DFT results

| compound | space group | case | functional | remark | highest Γ-point phonon frequency [1/cm] |
|---|---|---|---|---|---|
| Ti2C | P-3m1 | - | SevenNet-l3i5 (machine-learned potential) | without LO-TO splitting | 581 |
| alpha-stannous selenide | - | -0.8% [100] uniaxial strain | rVV10 | without LO-TO splitting | 175 |
| Mg<sub>2</sub>NF | I4<sub>1</sub>/amd | at a pressure of 20 GPa | r2SCAN | without LO-TO splitting | 711 |
| CaMgPd<sub>2</sub>O<sub>6</sub> | Amm2 | - | HSE06 | without LO-TO splitting | 717 |
| ZrGaCd<sub>2</sub> | I4/mmm | using the ZrGaTl<sub>2</sub> cell parameters | HSE06 | without LO-TO splitting | 163 |
| Fr2AgGaF6 | Fm-3m | -0.75% biaxial strain in the (111) plane | HSE03 | without LO-TO splitting | 499 |
| SrSnS<sub>2</sub> | P4/mmm | - | r2SCAN | without LO-TO splitting | 234 |
| ScRh<sub>2</sub>Si<sub>2</sub> | I4/mmm | - | LDA | without LO-TO splitting | 534 |